First-principles data

According to DFT-r2SCAN, Co4CsIS4 (Cmmm, #65) has a formation energy of -0.62 eV atom⁻¹.

At the DFT-r2SCAN level, Na2S (sodium sulphide) (P-62m, #189) shows a formation energy of -1.23 eV atom⁻¹. Experiment gives Na2S (cubic, Fm-3m) a formation enthalpy of -1.29 eV/atom (298 K).

At the DFT-PBE level, Ag3CsSe2 (P-3m1, #164) shows a formation energy of -0.48 eV atom⁻¹.

According to DFT-r2SCAN, NaLiV2O6 (C2) (no spin) has a formation energy of -2.51 eV atom⁻¹.